Sn4TeSe3 (space group Pm) was studied in r²SCAN+rVV10, where its theoretical band gap with spin-orbit coupling equals 0.00 eV.
LiBaAgS2 (space group Cmme) was studied in DFT (r2SCAN), where its energy above hull equals 60 meV/atom, its cohesive energy equals 3.90 eV/atom and its density equals 4.64 g/cm³.
Within DFT (r2SCAN), BaIn(BF4)F2 (space group P1) is found to have an elastic constant (C24) of -1.5 GPa, an elastic constant (C25) of 1.8 GPa, an elastic constant (C26) of -0.6 GPa, an elastic constant (C34) of -0.3 GPa, an elastic constant (C35) of 0.7 GPa and an elastic constant (C36) of 1.2 GPa.
Within DFT (r2SCAN), Nb2CoAl3 (space group P6_3/mmc) is found to have a shear modulus of 102 GPa, a Young's modulus of 253 GPa, a Poisson ratio of 0.24, a density of 6.10 g/cm³, a hydrostatic bulk modulus of 163 GPa and a universal anisotropy index of 0.08.
BaPt4In6 (space group P-6m2) was studied in DFT (r2SCAN), where its absorption of a small sphere in water (400 to 700 nm) equals 23 μm²/μm³ and its absorption of a small sphere in water (700 to 1350 nm) equals 3.9 μm²/μm³.
SrPO3F (space group P21/c) was studied in DFT (r2SCAN), where its elastic constant (C44) equals 32.6 GPa, its elastic constant (C55) equals 23.1 GPa, its elastic constant (C66) equals 29.4 GPa, its elastic constant (C15) equals -3.7 GPa, its elastic constant (C25) equals -12.3 GPa and its elastic constant (C35) equals -10.7 GPa.
Within DFT (r2SCAN), ScV4Ru5 (space group P4/mmm) is found to have a mean Bader charge (Sc) of 1.48 e, a mean Bader charge (V) of 1.12 e and a mean Bader charge (Ru) of -1.19 e.
Within DFT (r2SCAN), CaPd3Sn2 (space group C2/m) is found to have a plasma frequency of 3.26 eV, a rms Fermi velocity of 4.22 ×10⁵ m/s, a resistivity times mean free path of 21.1 ×10⁻¹⁶ Ω m², a lowest plasma frequency of 2.46 eV, a highest plasma frequency of 3.78 eV and a resistivity times mean free path along best axis of 15.7 ×10⁻¹⁶ Ω m².
SrLaPd (space group Cmcm) was studied in r²SCAN+rVV10, where its mean Bader charge (Sr) equals 0.78 e, its mean Bader charge (La) equals 0.72 e and its mean Bader charge (Pd) equals -1.50 e.
Rb2SiAs2 (space group Ibam) was studied in r²SCAN+rVV10 shifted to the HSE06 gap, where its refractive index at long wavelengths equals 2.45, its electronic permittivity equals 6.01, its refractive index at 589 nm equals 2.77, its birefringence at long wavelengths equals 0.368, its birefringence at 589 nm equals 0.564 and its onset of direct absorption at 1 per μm equals 2.26 eV.
C22H24O16Sm2 (space group P-1) was studied in r²SCAN+rVV10, where its elastic constant (C45) equals -0.8 GPa, its elastic constant (C46) equals 1.8 GPa and its elastic constant (C56) equals -0.7 GPa.
Within DFT (r2SCAN), LiCd3 (space group P6_3/mmc) is found to have a unscreened plasma energy of free electrons of 7.08 eV, a least unscreened plasma energy over polarisations of 6.86 eV, a lowest plasmon of 8.46 eV, a plasmonic quality −ε1/ε2 at 633 nm of 1.6, a sunlight absorbed by an opaque piece of 20 % and a daylight through a 10 nm film of 19 %.
C10H8N2Se (space group P-1) was studied in r²SCAN+rVV10 shifted to the HSE06 gap, where its refractive index at 589 nm (nearly perpendicular to the ac plane) equals 1.71, its refractive index at 589 nm (at 5° from a) equals 1.99 and its refractive index at 589 nm (at 16° from c) equals 2.15.
Within DFT (r2SCAN), ErHg3 (space group P6_3/mmc) is found to have a nearest neighbours (Er–Hg) of 3.10 Å.
Au2Bi2Sb (space group R-3m) was studied in r²SCAN+rVV10, where its interband ε2 (0.5 eV) equals 127, its interband ε2 (0.75 eV) equals 102, its interband ε2 (1 eV) equals 60, its interband ε2 (1.25 eV) equals 34, its interband ε2 (1.5 eV) equals 33 and its interband ε2 (2 eV) equals 17.
Within DFT (r2SCAN), CaMgAu (space group P-62m) is found to have a colour CIELAB (L*) of 88, a colour CIELAB (a*) of -2, a colour CIELAB (b*) of 5 and a colour CIELAB (C*) of 5.
SrCuCmSe3 (space group Cmcm) was studied in hybrid DFT (HSE06), where its theoretical least direct gap equals 2.20 eV and its theoretical band gap with spin-orbit coupling equals 1.81 eV.
MoNi4Pt3 (space group I4/mmm) was studied in DFT (r2SCAN), where its colour CIELAB (L*) equals 87, its colour CIELAB (a*) equals -1, its colour CIELAB (b*) equals 1 and its colour CIELAB (C*) equals 1.
Au2GeBi (space group Pmmn) was studied in DFT (r2SCAN), where its resistivity times mean free path along worst axis equals 14.8 ×10⁻¹⁶ Ω m².
Within DFT (r2SCAN), Rb4U3O8(AsO4)2 (space group P2_1/m) is found to have an electrons per atom (filled shells, As 4s) of 0.5, a band centre from the valence band top (filled shells, As 4s) of -7.94 eV, an electrons per atom (filled shells, As 4p) of 1.2, a band centre from the valence band top (filled shells, As 4p) of -4.43 eV, an electrons per atom (filled shells, O 2p) of 4.7 and a band centre from the valence band top (filled shells, O 2p) of -2.18 eV.
Within r²SCAN+rVV10 shifted to the HSE06 gap, PaIBr (space group C2/m) is found to have a refractive index at 589 nm (along c) of 2.63, a refractive index at 589 nm (along b) of 3.28 and a refractive index at 589 nm (perpendicular to the bc plane) of 2.77.
RbAg3HfSe4 (space group P-43m) was studied in r²SCAN+rVV10, where its mean Bader charge (Rb) equals 0.82 e, its mean Bader charge (Ag) equals 0.27 e, its mean Bader charge (Hf) equals 1.93 e and its mean Bader charge (Se) equals -0.89 e.
Within r²SCAN+rVV10, C16H15N3S2 (space group P-1) is found to have an electron mass (at 6° from a) of 2.5 m_e, an electron mass (at 5° from the normal to the ac plane) of 5.7 m_e and an electron mass (at 10° from c) of 14 m_e.
Sc2NiPd (space group Fm-3m) was studied in DFT (r2SCAN), where its formation energy equals -0.67 eV/atom.